Calculated properties

Q: What does r2SCAN+rVV10 give for rocksalt-structured GaN with 12.5% of its cation sites taken by Ca and 12.5% by Ge (fully relaxed, single Ga₃₆Ca₆Ge₆N₄₈ SQS)?
A: The effective coordination number of Ga is 4.3, the average length of bonds to Ga is 2.028 Å, the effective coordination number of Ge is 4.8, the average length of bonds to Ge is 1.969 Å, the effective coordination number of Ca is 5.7 and the average length of bonds to Ca is 2.397 Å.

Q: What does RPBE//r2SCAN+rVV10 give for the reaction 1/2 O2(g) → O(surface) on O-covered GaAs(110) at a coverage of 8.9 O atoms/nm², starting from the clean surface (surface unit cell of 1.35 nm²) (remark: r2SCAN+rVV10 missed its lab check on metals; a rebuilt layer, which a real surface needn't reach)?
A: The coverage-averaged reaction energy, 0 → this coverage is -2.11 eV and the mean reaction energy between 4.4 nm⁻² and this coverage is -2.07 eV.

Q: What does LAK on r2SCAN geometries give for an O atom (bonded to 2 In and 2 Zn; 2.62 Å from the defect) at interstitial H (charge +1; as a hydroxyl; nearest metals In at 2.6 Å, Ga at 2.6 Å, In at 2.7 Å, In at 3.1 Å and In at 3.2 Å) in amorphous 2:1:3 indium-gallium-zinc oxide (remark: such values missed their lab check; a learned potential made the glass; includes a lasting rearrangement of the glass)?
A: The ¹⁷O quadrupolar coupling constant C_Q is 2.80 MHz.

Q: What does ωB97M-V/C-PCM//B3LYP-D4 give for the oxidation of the Si–H bond in the SiGe cluster model Si(GeH₃)(SiH₃)₂–H by H₂O₂ in aqueous solution (1 M etchant, +3 explicit H2O, multi-step oxidation) (remark: this method missed its lab check; the change with temperature is unreliable)?
A: The base-10 logarithm of the per-bond Eyring rate in s⁻¹ at 80 °C and an etchant concentration of 1 mol L⁻¹ is -10.0.

Task: estimate the result of a mean-field microkinetic model on rev-vdW-DF2 (worse than guessing on published processes) for thermal ALD of RuSi on Ru/Si-terminated CsCl-type RuSi(110) from Ru(C6H6)(chd), then SiH2Cl2 (doses: 10 Pa for 2 s then 100 Pa for 10 s, with 5 s purges, chd: 1,3-cyclohexadiene) (remark: this model missed its lab check; growth from the precursor alone may be false; the model has no sink for the precursor's carbon, so any that stays limits growth; some by-products' volatility is assumed; no growth of RuSi; that may be false, as this functional puts deposition too far uphill).
Answer: net growth per cycle (GPC) of Ru at 100 °C 0.00 atoms/nm² and net growth per cycle (GPC) of Si at 100 °C 0.00 atoms/nm²

Q: What does HSE06-D3(BJ)//r2SCAN+rVV10 with a ωB97M-V cluster correction give for the etch step (*O)3Si(OH) + HF(g) + NH3(g) → (*O)2SiF(OH) + *OH + NH3(g) (HF breaking the Si-O back bond, with NH3 as the proton's relay) on a-SiO₂ (1.4 free OH nm⁻²) (Si site, reactant r(Si-O) = 1.62, 1.63, 1.65, 1.66 Å, rupture of the 1.66 Å bond, A_cell = 1.45 nm²) (remark: r2SCAN+rVV10 missed its lab check on barriers; a higher saddle may lie on the way; one patch of a glass that a learned potential made; one site of one small amorphous model; the saddle covers only a later part of the step; the saddle covers only part of the step; the saddle may be that of another motion; the surface is metastable, as it has a lower form)?
A: The backward activation energy Ea,b (adsorbed products as reference) is 1.27 eV.

Task: estimate the HSE06 result for a Co-on-Al substitution in sapphire (aluminum oxide) (charge -2, spin 1, about C3 symmetry, nucleus: O with 3 Al at 1.77 to 1.87 Å and 1 Co at 2.04 Å, 2.04 Å from the atom with the most spin, mean of 3 alike).
Answer: ¹⁷O HFC principal value Aii (lowest in magnitude) -10.6 MHz, intermediate-magnitude principal value of the ¹⁷O hyperfine tensor -10.7 MHz, ¹⁷O HFC principal value Aii (greatest in magnitude) -18.2 MHz and core spin-polarisation contribution to A_iso(¹⁷O) 0.86 MHz

Q: What does r2SCAN on r2SCAN+rVV10 geometries give for an M-phase (P21/c) ZrO₂ (001) film with 6 layers of metal ions and vacuum on both sides (2×1 cell, bare, 2 Lu_Zr + 1 V_O per 54 Å² cell, dopants in the second cation layer) (remark: not checked against measurements; includes a move of the O vacancy to the surface)?
A: The Lu solution energy with bixbyite Lu₂O₃ as source and monoclinic ZrO₂ as sink is 0.116 eV per Lu and the vacuum-level step change ΔΔE_vac (doped minus undoped, dopant side minus opposite side) is -1.42 eV.

Task: estimate the rev-vdW-DF2 result for the elementary step CH₃OH* ⟶ CH₂OH* + H* on a Rh(211) surface precovered with hexafluoroacetylacetonate at 1.7 nm⁻² (1.78 nm² cell, hfac: hexafluoroacetylacetonate) (remark: this method missed its lab check on clean surfaces' barriers; the layer has a lower arrangement that the search missed; the layer rearranges into a higher form than its reference, and a lower one may exist; the search may have missed a lower arrangement of the layer; any barrier to entering the layer is left out).
Answer: transition-state energy relative to the gas-phase reactant -0.65 eV

Q: What does r2SCAN give for an O atom (bonded to 2 In and 1 Ga; 2.87 Å from the defect) at interstitial H (charge +1; as a hydroxyl; nearest metals In at 2.4 Å, In at 2.6 Å, Ga at 2.8 Å, In at 2.8 Å and In at 3.0 Å) in a-InGaO (In:Ga = 3:1) (remark: not checked against measurements; a learned potential made the glass; includes a lasting rearrangement of the glass; without the cell's charged background, about 0.2 eV higher per unit of positive charge; with the core hole its sign may differ)?
A: The ΔEB(O 1s, initial state) with respect to the pristine-film O average is 0.25 eV and the O 1s BE shift (initial state only, same atom, defective minus pristine) is 0.05 eV.

Q: What does r2SCAN give for a Zn-on-Zr substitution in ZrSi₂ (zirconium disilicide) [No. 63]?
A: The partial charge on zinc from Bader analysis is 0.34 e, the local magnetic moment on Zn is 0 μ_B, the V_rel is 1.0 Å3 and the shortest Zn-Si interatomic distance is 2.38 Å.

Q: What does HISS give for a C-on-Si substitution adjacent to a Ge-on-Si substitution in β-silicon nitride (overall spin moment 0 μB when the defect charge is 0, 1 μB when it is -1, metastable arrangement when it is 0) (remark: such values missed their lab check)?
A: The vertical photoionisation energy for electron release from charge state -1 is 3.74 eV and the vertical emission energy for radiative hole capture at charge state -1 is 2.89 eV.

Q: What does harmonic transition-state theory on r2SCAN+rVV10//rev-vdW-DF2 give for the cleavage of SiClN(C(CH₃)(NCH(CH₃)₂))(CH(CH₃)₂)* into N,N'-diisopropylacetamidinate (iPr-amd*) and SiCl* on Ni/Si-terminated NiSi(010) in the b < a < c setting (iPr-amd: N,N'-diisopropylacetamidinate) (remark: the same calculation in rev-vdW-DF2 missed its lab check on barriers; the surface itself rearranges)?
A: The log10 of the forward rate constant in s⁻¹ at 200 °C is 8.9, the log10 of the forward rate constant in s⁻¹ at 300 °C is 9.6, the log10 of the forward rate constant in s⁻¹ at 400 °C is 10.2 and the log10 of the reverse rate constant in s⁻¹ at 300 °C, per site at unit coverages is 1.8.

Task: estimate the r2SCAN+rVV10 result for the reaction Zn-O + H2S → Zn-SH + H-O of one molecule with one Zn-O bond in a-InGaZnO₄ (at one 2 Å bond picked for a low transition state, with the attacked Zn bonded to 4 O, and the leaving O to 1 Ga, 2 Zn and 1 In at angles of 111°, 120° and 122° to the bond) (remark: not checked against measurements; a learned potential made the glass; other bonds change too; the search is unsure in glasses with a metal).
Answer: encounter complex energy relative to the infinitely separated molecule and glass 1.59 eV

Q: What does r2SCAN on r2SCAN+rVV10 geometries give for intact adsorbed SiMe2Cl2 on bare Ir(111) (coverage 0.98 per nm²) (remark: at best metastable, as a reacted form is lower)?
A: The work function with the adsorbate present is 4.99 eV.

Task: estimate the r2SCAN result for Al on Zn's site next to a vacancy of Te in ZnTe [F-43m] (charge +1, Cs symmetry, local vibrational mode: the 2nd highest of 4) (remark: the structure may be metastable in r2SCAN).
Answer: mode frequency (harmonic) 273 cm^-1 and vibrational wavenumber in the harmonic approximation using a cell with 64 sites and a single k point 273 cm^-1